First-principles data

With r2SCAN meta-GGA, we obtain for ordered MgHf0.5Zr0.5N2 (P2/m) an energy of formation of -1.70 eV/atom.

Calculations on Ba2Cu3P (Pmm2) with HSE06 hybrid DFT (remark: doubtful: it includes the strain energy of another functional's geometry) yield an energy of formation of -0.37 eV/atom.

With r2SCAN+D3(BJ)-ATM, we obtain for ordered Cs0.5Rb0.5LiZnO2 (C222) an energy of formation of -1.71 eV/atom.

Calculations on Y2HfGa5 (I4mm) with r2SCAN meta-GGA yield an energy of formation of -0.58 eV/atom.